Measurements on AlB2 (P6/mmm) find a bulk modulus of 170 GPa.
Task: estimate the r2SCAN+rVV10 result for hexagonal AlB₂ (aluminum diboride) (P6/mmm).
Answer: bulk modulus B0 195 GPa

Task: estimate the r²SCAN result for cubic AgCu₄Nd (F4̄3m).
Answer: bulk modulus B0 112 GPa

Q: What does r²SCAN give for rhombohedral Co₅Ga₂Mn (R3̄m)?
A: The bulk modulus B0 is 193 GPa.

Q: What does r2SCAN+rVV10 give for rhombohedral GeSn₃Te₄ (R3m)?
A: The bulk modulus B0 is 37 GPa.

Task: estimate the r²SCAN result for hexagonal LaPd₃Pt₂ (P6/mmm).
Answer: bulk modulus B0 158 GPa

Task: estimate the r²SCAN result for tetragonal Ag₂MgS₄Sn (P4̄2m).
Answer: bulk modulus B0 57 GPa

Q: What does r²SCAN give for monoclinic Al₈Mo₃ (C2/m)?
A: The bulk modulus B0 is 153 GPa.

Task: estimate the r²SCAN result for triclinic CuDy₂Ge₄O₁₂ (P1̄).
Answer: bulk modulus B0 103 GPa

Task: estimate the r²SCAN result for cubic AgCu₇F₄₈Sb₈ (Fm3̄m).
Answer: bulk modulus B0 54 GPa

Task: estimate the GGA-PBEsol result for ZrBeSi (P63/mmc).
Answer: bulk modulus B0 147 GPa

Q: What does r²SCAN give for tetragonal Eu₄H₉ (I4/mmm)?
A: The bulk modulus B0 is 49 GPa.

Q: What does r2SCAN+rVV10 give for orthorhombic Pb₂Se₄Zr (Pbam)?
A: The bulk modulus B0 is 35 GPa.

Q: What does r²SCAN give for tetragonal Al₅Mn₃ (I4/mmm)?
A: The bulk modulus B0 is 99 GPa.

Task: estimate the r²SCAN result for tetragonal BaGe₃Rh (I4mm).
Answer: bulk modulus B0 85 GPa

Task: estimate the r²SCAN result for triclinic O₁₂TeW₃ (P1).
Answer: bulk modulus B0 64 GPa

Q: What does r²SCAN give for Ta2TcOs (Fm-3m)?
A: The bulk modulus B0 is 294 GPa.